Simulation summary

PBEsol on rescaled r²SCAN geometries gives iodine hopping between interstitial positions in titanium monosilicide (TiSi) in Pnma (at rest I takes a site of Si and pushes that atom out) (remark: not checked against measurements; the lowest interstitial has a host atom off its site, which may take a high barrier to reach; in the undisturbed crystal it would dissolve less, bind to vacancies much more strongly and perhaps move faster; the small cell strains the interstitial, raising its energy; the small cell strains the saddle, raising its energy) a [100] migration barrier ΔE_mig without zero-point vibrational energy (ZPVE) of 2.09 eV and a migration energy Em along [100] including r2SCAN ZPE of 2.08 eV.